Simulation summary

Task: estimate the r2SCAN result for CaMg5Ag6 [Immm].
Answer: bare intraband plasma frequency ħω_p 6.30 eV, smallest principal Drude plasma energy ħω_p 5.83 eV, lowest-energy plasmon 8.35 eV, −ε_1/ε_2 at 633 nm 2.3, solar absorptivity of the opaque material 15 % and visible light transmittance of a 10 nm film 33 %

Task: estimate the r2SCAN result for Ta3Mo2Ir [Cmmm].
Answer: ε_1 at 633 nm 5.9 and imaginary part of the relative permittivity at 633 nm 39

Task: estimate the r2SCAN result for Ca3La4 [I4/mmm].
Answer: smallest lanthanum–lanthanum separation d_min 3.68 Å and smallest calcium–calcium separation d_min 3.82 Å

Q: What does r2SCAN give for SrAu6Al3 [P1]?
A: The average Bader charge of Sr is 1.47 e, the average Bader charge of Au is -1.18 e and the average Bader charge of Al is 1.87 e.